crystal	system	method	remark	result
CNH2 on the Sc/Si-terminated ScSi(010) surface (c < a < b setting)	-	rev-vdW-DF2	the program warned about an electronic state	net Bader charge of the adsorbate -1.69 e; adsorbate-induced work function change, one adsorbate per 1.16 nm² -0.16 eV; upper end of the adsorbate's harmonic vibrational spectrum 3378 cm^-1
CH2CC adspecies on the Si-terminated (011) surface of PtSi (cell axes b < a < c)	-	rev-vdW-DF2	-	net Bader charge of the adsorbate -1.29 e; adsorbate-induced work function change, one adsorbate per 1.58 nm² -0.12 eV; upper end of the adsorbate's harmonic vibrational spectrum 2998 cm^-1
WO(OH)Cl2 surface species on an WSi2(112) slab (tetragonal, Si-terminated)	-	rev-vdW-DF2	the surface itself rearranges	net Bader charge of the adsorbate -2.37 e; adsorbate-induced work function change, one adsorbate per 1.24 nm² 0.40 eV; upper end of the adsorbate's harmonic vibrational spectrum 3403 cm^-1
HBr adsorbed on Si-terminated C54 TiSi2(111) with 18.4 × 10¹⁴ atoms/cm² of predeposited Si	slab cell with a surface area of 1.36 nm²	rev-vdW-DF2	the surface itself rearranges; the layer rearranges into a lower form than its reference; an adsorbed state may be short-lived; the layer is metastable	net Bader charge of the adsorbate -0.13 e; work function change upon adsorption, ΔΦ 0.24 eV; upper end of the adsorbate's harmonic vibrational spectrum 1637 cm^-1
CHCHCHCHCHCHCHCH on Cu(111)	-	rev-vdW-DF2	-	net Bader charge of the adsorbate -1.05 e; adsorbate-induced work function change, one adsorbate per 0.9 nm² -1.08 eV; upper end of the adsorbate's harmonic vibrational spectrum 3048 cm^-1
aniline adsorbed on hydroxylated wurtzite ZnO(0001), with 5.6 bridging OH per nm²	adsorbed as the whole molecule, 0.92 per square nanometre	r²SCAN+rVV10	the slab has an unscreened polarization field; a bond of the surface opens	net Bader charge of the adsorbate 0.06 e; change in vacuum level on adsorption 0.30 eV
H2 adsorbed on Ru(0001) precovered with 2.5 chd per nm²	1.59 nm² cell, chd: 1,3-cyclohexadiene	rev-vdW-DF2	an adsorbed state may be short-lived	net Bader charge of the adsorbate -0.07 e; work function change upon adsorption, ΔΦ 0.00 eV; upper end of the adsorbate's harmonic vibrational spectrum 2165 cm^-1
RuCp2 adsorbed on Si(100)-(2×1), with one F on each dimer atom	adsorbed as the whole molecule, 0.85 per square nanometre	r²SCAN+rVV10	the gap nearly closes, so it's sensitive to the cell and method	net Bader charge of the adsorbate 0.10 e; change in vacuum level on adsorption -0.62 eV